Calculated properties

Crystal & Symmetry & Case & Method & Remark & Result \\
\hline
α-quartz O$_{2}$Si & - & Fe dopant on a Si site, q = 0, S = 2, approximate C2 symmetry & DD-PBE0 on HSE06 geometries & - & net spin on all the Fe atoms 3.70 electrons; net spin on all the O atoms 0.26 electrons; net spin on all the Si atoms 0.04 electrons \\
ZrO$_{2}$ + 6.25 at.% Al (cation basis), orthorhombic Pbca, antipolar, with 1.56% of O sites empty to balance the dopant charge & - & Zr$_{30}$Al$_{2}$O$_{63}$ SQS supercell, one configuration, matched to the polar phase's (111) plane at +1% biaxial strain, own lowest-energy orientation & DFT (PBEsol) & not checked against measurements & shortest edge of the pseudocubic cell 5.055 Å; middle edge of the pseudocubic cell 5.080 Å; longest edge of the pseudocubic cell 5.247 Å \\
gaseous Ni(CO)3(PMe3)⁻ & - & doublet, anion of: tricarbonyl(trimethylphosphine)nickel & ωB97X-D3(BJ) & the ion is at best metastable & Hirshfeld charge on the Ni atom -0.18 e; least positive Hirshfeld charge on one carbonyl ligand -0.40 e; most positive Hirshfeld charge on one carbonyl ligand -0.23 e; Hirshfeld charge on the trimethylphosphine ligand 0.02 e; Hirshfeld spin population on the Ni atom 0.03; lowest Hirshfeld spin population on one carbonyl ligand 0.14 \\
Ru & P63/mmc & Si on Ru's site & r2SCAN meta-GGA & not checked against measurements & solution energy (against bulk Si) -0.54 eV \\